Calculated properties

compound & space group & functional & energy of mixing from SnHgSe2 and SnCdSe2 in the R3m structure [meV/atom] \\
\hline
Sn$_2$CdHgSe$_4$ & #6 & BEEF-vdW & 0.829 \\